DFT results

With RPBE, we obtain for intergranular nickel diffusion along the Σ3(111)[1-10] symmetrical tilt boundary in fcc aluminum (remark: the same calculation in r2SCAN missed its lab check) a migration barrier of the pair of substitutional Ni and a vacancy on Al sites (along [1-10]) of 0.80 eV, a migration barrier of the pair of substitutional Ni and a vacancy on Al sites (along [11-2]) of 0.80 eV, a migration barrier of the Ni interstitial or interstitialcy (along [1-10]) of 0.57 eV and a migration barrier of the Ni interstitial or interstitialcy (along [11-2]) of 0.57 eV.